With r2SCAN, we obtain for Zn2Zr3O8 (C2/m) an atomic volume of 12.8 A^3/atom.